Calculated properties

When Cs2K2SSe (R3m) is calculated with r2SCAN, the volume is 42.5 Å³ per atom.
We ran r2SCAN on Ga2Al2PAs3 (Fmm2) (+0.75% biaxial strain in the (001) plane) and found that its lowest optical phonon at the zone centre (negative if imaginary) is 98.30 cm⁻¹, its mean electronic relative permittivity is 9.415 and its long-wavelength refractive index (mean over directions) is 3.068.
We ran r2SCAN on silver zinc phosphate (I4̄) ((001)-plane biaxial strain: -1.6%) and found that its lattice constant a is 5.058 Å, its lattice constant c is 7.710 Å, its density is 4.515 g/cm³, its mean distance to the nearest neighbour is 1.717 Å, its shortest distance from Zn to its first shell of neighbours is 1.942 Å and its longest distance from Zn to its first shell of neighbours is 1.942 Å.
When Nb₂CSe₂ (R3̄m) is calculated with HSE06+D3(BJ) (remark: without LO-TO splitting), the highest zone-center phonon is 610 cm⁻¹.
When LaYAl₂In₂ intermetallic (P3̄m1) is calculated with mBEEF, the calculated band gap is 0.00 eV.
When LaYCdZn (P4mm) is calculated with PBEsol, the density of states within about 0.2 eV of the Fermi level is 1.069 states/eV per atom, the mean Fermi velocity is 2.311 10⁵ m/s, the shear modulus (Hill average) is 22.73 GPa, the Young's modulus (Hill average) is 60.16 GPa, the elastic constant C11 is 70.78 GPa and the elastic constant C12 is 50.21 GPa.
When ST12 elemental silicon is calculated with r2SCAN, the static dielectric constant is 19.2. Measurements on Si (cubic, Fd-3m) find a static permittivity of 11.7 (298 K).
When MgZnGeSe4 (I-4) is calculated with PBEsol+D3(BJ), the formation energy is -0.59 eV per atom.
We ran PBEsol on Y4SnGe3 (Cm) and found that its volume is 23.2 Å³ per atom.
When indium gallium germanide (InGa₂Ge) (Pmmm) is calculated with LDA (remark: doubtful: the k-mesh, or the interpolation on it, may be too coarse), the density of states within about 0.2 eV of the Fermi level is 0.454 states/eV per atom and the mean Fermi velocity is 8.885 10⁵ m/s.
We ran PBEsol on erbium oxide fluoride (R3̄m) and found that its lattice constant a is 3.756 Å, its lattice constant c is 18.77 Å, its density is 8.786 g/cm³ and its mean distance to the nearest neighbour is 2.291 Å. In experiments on ErOF (R-3m), a = 3.782, c = 18.81 Å (rhombohedral, hexagonal axes). In experiments on ErOF (phase not stated), the density is 8.65 g/cm³.
When indium gallium arsenide (In₅GaAs₆) (C222) (in the In₅GaSb₆ lattice) is calculated with PBE0 (remark: doubtful: the k-mesh, or the interpolation on it, may be too coarse), the calculated smallest direct gap is 0.596 eV.